La5Sn3O in P63/mcm, C substituting for O, 1 in 4 by r2SCAN meta-GGA -> lattice constant a 9.462 Å, lattice parameter c 6.895 Å, average of the 6 shortest interatomic distances from the doping site 2.671 Å, ΔV_atom/V_atom 1.374 %
Ba3SiO5 in I4/mcm, Pt substituting for Si, on 1 of 4 sublattice sites by r2SCAN meta-GGA -> lattice constant a 7.312 Å, lattice parameter c 11.66 Å, average of the 4 shortest interatomic distances from the doping site 1.927 Å, ΔV_atom/V_atom 3.760 %
Mg-Cu-Al compound Mg2CuAl, (0001)-cut slab, with a thickness of about 13 Å, orientation given in the ordered crystal's own axes by GGA-PBEsol -> lattice constant a 4.350 Å, mean nearest-neighbor separation 2.649 Å, vertical height h between the lowest and highest atoms 11.17 Å
mercury phosphide (HgP2) in P43212, Pb substituting for P (next to 2 P), on 1 of 32 sublattice sites by r2SCAN meta-GGA -> lattice constant a 5.316 Å, lattice parameter c 19.88 Å, average of the 2 shortest interatomic distances from the doping site 2.634 Å, ΔV_atom/V_atom 1.573 %
Ca5P3H in P63/mcm by r2SCAN meta-GGA -> lattice constant a 8.245 Å, lattice parameter c 6.555 Å
rubidium lanthanum osmium oxide (Rb2LaOsO6) in Fm-3m, Ba substituting for La, on 1 of 4 sublattice sites by r2SCAN meta-GGA -> lattice constant a 8.642 Å, average of the 6 shortest interatomic distances from the doping site 2.512 Å, ΔV_atom/V_atom 2.634 %
Ti-Rh-Zn-Ga compound TiRh4Zn2Ga in P4/mmm by r2SCAN meta-GGA -> lattice constant a 4.236 Å, lattice parameter c 6.048 Å
tin telluride (Sn2Te3) in R-3m by r²SCAN+rVV10 -> lattice constant a 4.252 Å, lattice parameter c 30.25 Å
La-Ag-In-Ga compound LaAgInGa in F-43m by r2SCAN meta-GGA -> lattice constant a 7.188 Å, D_calc 7.713 g/cm³, mean nearest-neighbor separation 3.113 Å, shortest nearest-neighbor distance 3.113 Å
yttrium iridium nickel arsenide (Y2IrNi3As4) in P-4m2 by r2SCAN meta-GGA -> lattice constant a 4.168 Å, lattice parameter c 9.420 Å
Pb4SnS3Se2 in Cm, P substituting for Se (next to 6 Pb), on 1 of 6 sublattice sites by r2SCAN meta-GGA -> lattice constant a 14.11 Å, unit-cell parameter b 4.232 Å, lattice parameter c 10.38 Å, average of the 6 shortest interatomic distances from the doping site 2.905 Å, ΔV_atom/V_atom -2.153 %
In2Ga2S3Se, sheet by r2SCAN meta-GGA -> lattice constant a 3.771 Å, unit-cell parameter b 6.550 Å, mean nearest-neighbor separation 2.393 Å, vertical height h between the lowest and highest atoms 5.013 Å, average distance from Ga to its 4 nearest neighbors 2.441 Å
Ti-Ta compound Ti2Ta in P21/m by r2SCAN meta-GGA -> lattice constant a 8.557 Å, unit-cell parameter b 4.472 Å, lattice parameter c 11.59 Å
Zn7S3Te4 in Imm2 by r2SCAN meta-GGA -> lattice constant a 4.112 Å, unit-cell parameter b 28.96 Å, lattice parameter c 5.741 Å, D_calc 5.169 g/cm³, mean nearest-neighbor separation 2.456 Å, average distance from Te to its 4 nearest neighbors 2.609 Å
In2AlNP2 in Imm2 by HSE06 hybrid DFT -> lattice constant a 3.759 Å, unit-cell parameter b 3.932 Å, lattice parameter c 15.97 Å, D_calc 4.680 g/cm³, mean nearest-neighbor separation 2.276 Å, shortest nearest-neighbor distance 2.034 Å
Sr2MnS2F2 in P-4m2, In substituting for Mn, on 1 of 4 sublattice sites by r2SCAN meta-GGA -> lattice constant a 3.958 Å, lattice parameter c 8.977 Å, average of the 4 shortest interatomic distances from the doping site 2.637 Å, ΔV_atom/V_atom 2.781 %
barium ruthenium cobalt oxide (BaRuCoO5) in C2/c by r2SCAN meta-GGA (remark: doubtful) -> lattice constant a 6.769 Å, unit-cell parameter b 9.433 Å, lattice parameter c 7.363 Å
LaFe2PN in Cmcm by GGA-PBEsol -> lattice constant a 3.740 Å, unit-cell parameter b 10.47 Å, lattice parameter c 6.682 Å
Ti-Ir-Al compound Ti2IrAl3 in P63/mmc, Ag substituting for Ir, on 1 of 6 sublattice sites by r2SCAN meta-GGA -> lattice constant a 5.165 Å, lattice parameter c 8.123 Å, average of the 6 shortest interatomic distances from the doping site 2.587 Å, ΔV_atom/V_atom 0.909 %
A15 Nb3Ge, vanadium substituting for Ge, on 1 of 8 sublattice sites by r2SCAN meta-GGA -> lattice constant a 5.146 Å, average of the 12 shortest interatomic distances from the doping site 2.870 Å, ΔV_atom/V_atom -0.055 %
titanium niobium aluminum carbide (Ti5NbAl2C4) in P3m1 by r2SCAN meta-GGA -> lattice constant a 3.081 Å, lattice parameter c 18.66 Å
scandium bismuth arsenide (Sc4BiAs2) in P21/m, Sn substituting for Bi, on 1 of 4 sublattice sites by r2SCAN meta-GGA -> lattice constant a 3.964 Å, unit-cell parameter b 12.92 Å, lattice parameter c 6.600 Å, average of the 6 shortest interatomic distances from the doping site 2.997 Å, ΔV_atom/V_atom -0.345 %
molybdenum nitride (MoN) in P31c, Na substituting for Mo (site 1 of 2), on 1 of 16 sublattice sites by GGA-PBEsol -> lattice constant a 5.701 Å, lattice parameter c 5.597 Å, average of the 6 shortest interatomic distances from the doping site 2.209 Å, ΔV_atom/V_atom 0.194 %
cubic Hf3N4, Ag substituting for Hf, on 1 of 24 sublattice sites by r2SCAN meta-GGA -> lattice constant a 6.723 Å, average of the 8 shortest interatomic distances from the doping site 2.412 Å, ΔV_atom/V_atom 0.748 %